Computed values

According to transition-state theory on ωB97M-V//r2SCAN+rVV10 (no better than guessing on published processes), the initial uptake of tricarbonyl(trimethylenemethane)ruthenium after the inhibitor acetic acid (100 Pa; a full layer wherever it stays) on amorphous Si3N4 (4.3 NH2 and 4.3 NH per nm²) relative to amorphous SiO2 (4.1 OH per nm²) (precursor at 10 Pa) (remark: r2SCAN+rVV10 missed its lab check on sticking probabilities; first steps on ideal surfaces, not a film's selectivity; one patch of a glass that a learned potential made; the reference surface relaxed to a lower form; the slab has a lower form; this approach missed its lab check on selectivity; uptake on Si3N4 is rough; uptake on SiO2 may be too high) has a log10(R_Si3N4/R_SiO2) for uptake at 150 °C of -0.2 and a log10(R_Si3N4/R_SiO2) for uptake at 250 °C of 0.1.